According to PBEsol, Mg substituting for Ni in delta-Al3Ni2 (P-3m1) (1 in 12) has a lattice parameter a of 4.038 Å, a c-axis length of 4.922 Å, an avg. dopant–NN distance (11 neighbors) of 2.665 Å and a change in average atomic volume of 3.084 %. At the PBEsol level, SiWO5 (C2/c) shows a lattice parameter a of 7.408 Å, a cell length b of 7.550 Å and a c-axis length of 7.348 Å.